Computed values

r2SCAN meta-GGA predicts that Mg3Au3Ga8 in Immm has a unscreened plasma energy of free electrons of 4.77 eV, a least unscreened plasma energy over polarisations of 4.12 eV, a lowest plasmon of 13.86 eV, a plasmonic quality −ε1/ε2 at 633 nm of 0.37, a sunlight absorbed by an opaque piece of 30 % and a daylight through a 10 nm film of 11 %.
r2SCAN meta-GGA gives CsSrVO4 in P21/m an electron density of states mass of 4.1 m_e, an effective density of conduction states at 300 K of 2.1e+20 per cm³, a distance to the next conduction band of 0.02 eV, a hole mass of 16 m_e, a hole density of states mass of 18 m_e and an effective density of valence states at 300 K of 1.9e+21 per cm³.
r2SCAN meta-GGA gives Ba12SrPd7 in R-3 a field gradient Vzz (Sr) of 0.66 ×10²¹ V/m², a field gradient's asymmetry (Sr) of 0.00, a quadrupole coupling size (Sr) of 4.85 MHz and a highest NQR line (Sr) of 0.808 MHz.
r2SCAN meta-GGA predicts that NiPtGa in P63/mmc has a permittivity at 633 nm (ε1) of -1.9 and a permittivity at 633 nm (ε2) of 23.
r2SCAN meta-GGA gives Sr2Pd5Ga4 in Fmmm a colour CIELAB (L*) of 81, a colour CIELAB (a*) of 1, a colour CIELAB (b*) of 9 and a colour CIELAB (C*) of 9.
r2SCAN meta-GGA gives TiNi2Pt in Cmcm a bulk modulus of 227 GPa.
r2SCAN meta-GGA gives La2PdPt4Sb3 in P-4m2 a states at Fermi level with spin-orbit coupling of 0.46 per eV per atom.
r2SCAN+rVV10 gives C14H13IN2O5 in Cc an electrons per atom (filled shells, C 2p) of 2.6, a band centre from the valence band top (filled shells, C 2p) of -5.23 eV, an electrons per atom (filled shells, H 1s) of 0.7, a band centre from the valence band top (filled shells, H 1s) of -5.45 eV, an electrons per atom (filled shells, O 2p) of 4.3 and a band centre from the valence band top (filled shells, O 2p) of -4.15 eV.
r2SCAN meta-GGA predicts that Ba3Sr2Pd in Immm has an elastic constant (C44) of 8.7 GPa, an elastic constant (C55) of 2.8 GPa and an elastic constant (C66) of 9.1 GPa.
r2SCAN meta-GGA predicts that La6Rh3P in P21/m has a states at the Fermi level of 0.57 per eV per atom.
r2SCAN meta-GGA predicts that niobium diantimonide (NbSb2) in C2/m has a bulk modulus of 103 GPa.
r2SCAN meta-GGA gives BaPF in Cmcm a plasma frequency of 3.27 eV, a rms Fermi velocity of 6.76 ×10⁵ m/s, a resistivity times mean free path of 38.1 ×10⁻¹⁶ Ω m², a lowest plasma frequency of 0.09 eV, a highest plasma frequency of 5.35 eV and a resistivity times mean free path along best axis of 16.7 ×10⁻¹⁶ Ω m².
r2SCAN+rVV10 gives YBi2 in I4/mcm a mean Bader basin volume (Y) of 17.8 Å³ and a mean Bader basin volume (Bi) of 37.9 Å³.
r2SCAN meta-GGA gives LaMnAl4 in Pmma (remark: metallic, and in good metals electrons carry most of the heat) a bulk over shear modulus of 1.25, a longitudinal sound speed of 5.82 km/s, a transverse sound speed of 3.62 km/s, a mean sound speed of 3.99 km/s, a Debye temperature of 446 K and a minimum lattice thermal conductivity of 1.0 W/(m K).
r2SCAN meta-GGA gives SnP7 in P2_1/c a mean Bader charge (Sn) of 0.81 e and a mean Bader charge (P) of -0.12 e.
r2SCAN+rVV10 shifted to the HSE06 gap predicts that Sr2SnSe2S2 in P2_1/m has a refractive index at long wavelengths of 2.34, an electronic permittivity of 5.46, a refractive index at 589 nm of 2.49, a birefringence at long wavelengths of 0.141, a birefringence at 589 nm of 0.148 and an onset of direct absorption at 1 per μm of 2.44 eV.
r2SCAN meta-GGA predicts that Zr3Rh2Ga4 in P-6 has a nearest neighbours (Rh–Ga) of 2.57 Å, a nearest neighbours (Ga–Ga) of 2.62 Å and a nearest neighbours (Zr–Rh) of 2.78 Å.
r2SCAN+U gives K2Cu2NiF6 in C2/m an electron density of states mass of 0.73 m_e, an effective density of conduction states at 300 K of 1.6e+19 per cm³, a distance to the next conduction band of its spin of 0.71 eV, a hole mass of 40 m_e, a hole density of states mass of 19 m_e and an effective density of valence states at 300 K of 2.1e+21 per cm³.
HSE06 hybrid DFT predicts that Na3Er2SbTe6 in C2/m (remark: 4f levels left out) has a calculated band gap of 2.32 eV.
r2SCAN meta-GGA predicts that RbCr4TiSe8 in C2/m has a plasma frequency of 0.30 eV, a rms Fermi velocity of 1.01 ×10⁵ m/s, a resistivity times mean free path of 622 ×10⁻¹⁶ Ω m², a lowest plasma frequency of 0.23 eV, a highest plasma frequency of 0.36 eV and a resistivity times mean free path along best axis of 487 ×10⁻¹⁶ Ω m².
r2SCAN+rVV10 gives C11H8AgN3O3S in P-1 a volume of 10.4 Å³/atom.
r2SCAN meta-GGA gives Y5Ga2B8 in P4/mbm a nearest neighbours (B–B) of 1.76 Å, a nearest neighbours (Ga–Ga) of 2.39 Å and a nearest neighbours (Y–B) of 2.64 Å.
r2SCAN meta-GGA predicts that CuSbS in Pmn2_1 has an elastic constant (C44) of 36.8 GPa, an elastic constant (C55) of 25.9 GPa and an elastic constant (C66) of 16.7 GPa.
r2SCAN+U gives Ca2AlMoO6 in P2_1/c an electron density of states mass of 2.9 m_e, an effective density of conduction states at 300 K of 1.2e+20 per cm³, a distance to the next conduction band of its spin of 0.00 eV, a distance to the conduction bottom of the other spin of 0.58 eV, a hole mass of 4.9 m_e and a hole density of states mass of 6.4 m_e.
r2SCAN meta-GGA predicts that La2Ni2Zn in C2/c has a volume of 20.4 Å³/atom.
r2SCAN+U predicts that Ga4V2O9 in P-3c1 has an electrons per atom (filled shells, O 2p) of 5.0 and a band centre from the valence band top (filled shells, O 2p) of -4.33 eV.
r2SCAN+rVV10 gives Ba2ScPaS6 in P21/c a nearest neighbours (Sc–S) of 2.56 Å, a nearest neighbours (Pa–S) of 2.61 Å and a nearest neighbours (Ba–S) of 3.17 Å.
r2SCAN meta-GGA gives HfTi2Bi in P4/mmm (remark: With all its spins parallel, the crystal lies 64 meV per spin above this order in r2SCAN, which is far less than in the model. So its spins don't follow the model, and none of these values can be relied on) a Curie Weiss temperature of -835 K.
r2SCAN meta-GGA predicts that FeGa2Se2S2 in C2 has a quadrupole coupling size (S) of 16.3 MHz and a highest NQR line (S) of 8.69 MHz.
r2SCAN meta-GGA predicts that Y3Pd4Sn4 in Immm has a formation energy of -0.82 eV/atom.
r2SCAN meta-GGA gives Ir2PdZn9 in P4/mmm a width of hyperbolic range of 0.00 eV and a mean interband ε2 from 800 to 2500 nm of 50.
r2SCAN meta-GGA gives Ca2Ir5Si4 in Fmmm (remark: metallic, and in good metals electrons carry most of the heat) a bulk over shear modulus of 2.20, a longitudinal sound speed of 4.92 km/s, a transverse sound speed of 2.62 km/s, a mean sound speed of 2.93 km/s, a Debye temperature of 337 K and a minimum lattice thermal conductivity of 0.85 W/(m K).